rev-vdW-DF2 run on amorphous HfO2 with 6.7 OH per nm², band of the bend of OH bonded to two Hf (mixed with the antisymmetric Hf-O stretch of O bonded to two Hf; the 4th highest in wavenumber of 6 such; 5 modes per cell) at the reacting site before the step O-H* + O-HfCl3* → (O)2HfCl2* + HCl (earlier: HfCl4 binds at O-H and loses Cl as HCl), 1.2 nm² cell (remark: such values missed their lab check in r2SCAN+rVV10; one small patch, and a learned potential made the glass) finished: ω_harm (intensity-weighted mean) = 787 1/cm